Computed values

Formula  Symmetry  Case  Theory  Remark  Result
CuSnO2  -  2D sheet, -1% uniaxial strain along a shortest lattice vector  PET-MAD-S 1.6 (machine-learned potential)  -  ΔE vs. the undeformed cell 0.661 meV/atom; in-plane uniaxial stress (+ tensile, − compressive) -0.610 N/m
wurtzite InN  P63mc  -0.75% uniaxial strain along [1-100]  LAK  -  ΔE vs. the undeformed cell 0.489 meV/atom; uniaxial normal stress (compression negative) -1.179 GPa
cadmoselite (CdSe)  -  -1.5% uniaxial strain along [0001]  LAK  -  ΔE vs. the undeformed cell 1.038 meV/atom; uniaxial normal stress (compression negative) -0.820 GPa
HfTi3O8  Cm  +2% biaxial strain in the (100) plane, other dimensions held  PET-OMAD-S (machine-learned potential)  doubtful  ΔE vs. the undeformed cell 11.69 meV/atom; average of the two in-plane principal stresses (tension taken as positive) 7.187 GPa
MoWS4  P-6m2  +2% biaxial strain in the (0001) plane, other dimensions held  LDA  -  ΔE vs. the undeformed cell 12.14 meV/atom; average of the two in-plane principal stresses (tension taken as positive) 5.798 GPa
Cu12Sn3Sb  Pmm2  -0.75% biaxial strain in the (001) plane  r²SCAN  doubtful  ΔE vs. the undeformed cell 0.806 meV/atom
CuAu-ordered Ga2PAs  P-4m2  +2% biaxial strain in the (100) plane  PET-OMAD-S (machine-learned potential)  -  ΔE vs. the undeformed cell 7.794 meV/atom; average of the two in-plane principal stresses (tension taken as positive) 2.874 GPa
CoNiAl2  P4/mmm  +2% biaxial strain in the (001) plane  PET-OMat-S (machine-learned potential)  -  ΔE vs. the undeformed cell 2.807 meV/atom; average of the two in-plane principal stresses (tension taken as positive) 2.144 GPa
t-HfO2  -  +3% biaxial strain in the (001) plane, other dimensions held  SevenNet-0 (machine-learned potential)  -  ΔE vs. the undeformed cell 35.53 meV/atom; average of the two in-plane principal stresses (tension taken as positive) 16.13 GPa
Bi7Sb  R3m  -1% uniaxial strain along [0001]  BLYP  doubtful: it relaxed to a cell whose proportions differ from the given one's by over 8%  ΔE vs. the undeformed cell 0.078 meV/atom; uniaxial normal stress (compression negative) -0.071 GPa
Ge7Si3  R3m  +1.5% uniaxial strain along [0001]  GFN1-xTB (tight binding)  -  ΔE vs. the undeformed cell 1.840 meV/atom; uniaxial normal stress (compression negative) 1.638 GPa
InGa4AlP6  R3  +2% biaxial strain in the (0001) plane, other dimensions held  GFN1-xTB (tight binding)  -  ΔE vs. the undeformed cell 9.420 meV/atom; average of the two in-plane principal stresses (tension taken as positive) 3.152 GPa
Ba2SrTi3O9  P3m1  +1.5% biaxial strain in the (001) plane  rigid-ion Morse (force field)  doubtful  ΔE vs. the undeformed cell 6.310 meV/atom; average of the two in-plane principal stresses (tension taken as positive) 5.253 GPa
W4Se7Te  P3m1  +2% biaxial strain in the (0001) plane, other dimensions held  GFN1-xTB (tight binding)  -  ΔE vs. the undeformed cell 9.102 meV/atom; average of the two in-plane principal stresses (tension taken as positive) 3.704 GPa
TiSiO4  P-6m2  +3% uniaxial strain along [1-100]  PET-OMAD-S (machine-learned potential)  -  ΔE vs. the undeformed cell 4.295 meV/atom; uniaxial normal stress (compression negative) 2.325 GPa
Fe2CoNi  P4/mmm  +1% biaxial strain in the (001) plane, other dimensions held  MEAM (force field)  -  ΔE vs. the undeformed cell 2.818 meV/atom; average of the two in-plane principal stresses (tension taken as positive) 3.811 GPa
Ba2LaTaO6  R-3  -2.25% uniaxial strain along [0001]  PET-OMAD-S (machine-learned potential)  -  ΔE vs. the undeformed cell 3.291 meV/atom; uniaxial normal stress (compression negative) -2.992 GPa
WMo3Se4Te4  Pm  +0.75% biaxial strain in the (001) plane  rev-vdW-DF2  -  ΔE vs. the undeformed cell 1.322 meV/atom; average of the two in-plane principal stresses (tension taken as positive) 1.300 GPa
K2TaNbO6  R3m  -2.25% biaxial strain in the (0001) plane  rev-vdW-DF2  -  ΔE vs. the undeformed cell 14.22 meV/atom; average of the two in-plane principal stresses (tension taken as positive) -7.716 GPa
Pt2GeSi  Pmn21  -1% biaxial strain in the (010) plane  PW91  doubtful: it includes the strain energy of another functional's geometry  ΔE vs. the undeformed cell 7.501 meV/atom
Mn2Cu3  I4/mmm  -0.5% uniaxial strain along [100]  MACE-MPA-0 (machine-learned potential)  -  ΔE vs. the undeformed cell 0.006 meV/atom; uniaxial normal stress (compression negative) -0.031 GPa
Sc2O3  R-3c  -3% uniaxial strain along [1-100], other dimensions held  rigid-ion Morse (force field)  -  ΔE vs. the undeformed cell 11.77 meV/atom; uniaxial normal stress (compression negative) -10.99 GPa
Y3Si6N11  P4bm  +1% uniaxial strain along [001]  MACE-MPA-0+D3(BJ) (machine-learned potential)  -  ΔE vs. the undeformed cell 1.049 meV/atom; uniaxial normal stress (compression negative) 2.840 GPa
PdNi7  P2/m  +3% biaxial strain in the (001) plane, other dimensions held  MACE-MPA-0 (machine-learned potential)  -  ΔE vs. the undeformed cell 28.78 meV/atom; average of the two in-plane principal stresses (tension taken as positive) 12.13 GPa
Al2PAs  R3m  +1.5% biaxial strain in the (0001) plane  GFN1-xTB (tight binding)  -  ΔE vs. the undeformed cell 4.211 meV/atom; average of the two in-plane principal stresses (tension taken as positive) 2.042 GPa
GaAl6As6Sb  R3m  -1.5% biaxial strain in the (0001) plane  PBE  -  ΔE vs. the undeformed cell 5.086 meV/atom; average of the two in-plane principal stresses (tension taken as positive) -2.241 GPa
Mo2N  I41/amd  -0.5% biaxial strain in the (001) plane  PET-OMat-S (machine-learned potential)  -  ΔE vs. the undeformed cell 0.998 meV/atom; average of the two in-plane principal stresses (tension taken as positive) -2.686 GPa
InGaAl2N4  Cm  +1.6% biaxial strain in the (001) plane, other dimensions held  PET-OMAD-S+D3(BJ) (machine-learned potential)  -  ΔE vs. the undeformed cell 7.557 meV/atom; average of the two in-plane principal stresses (tension taken as positive) 6.255 GPa
Cd2ZnCl6  -  sheet, +3.6% biaxial strain in its plane  LDA  -  ΔE vs. the undeformed cell 13.35 meV/atom; mean in-plane 2D stress (positive = tensile) 1.685 N/m
Mg5Zn3O8  R3m  +1% biaxial strain in the (0001) plane  SevenNet-0 (machine-learned potential)  -  ΔE vs. the undeformed cell 2.020 meV/atom; average of the two in-plane principal stresses (tension taken as positive) 3.225 GPa
InGaS3  C2/m  +1% biaxial strain in the (100) plane  PET-OMat-S (machine-learned potential)  -  ΔE vs. the undeformed cell 0.930 meV/atom; average of the two in-plane principal stresses (tension taken as positive) 0.678 GPa
Ru2Ni2CuAl5  P2/m  +1.2% uniaxial strain along [001]  PET-OMat-S (machine-learned potential)  -  ΔE vs. the undeformed cell 1.000 meV/atom; uniaxial normal stress (compression negative) 2.054 GPa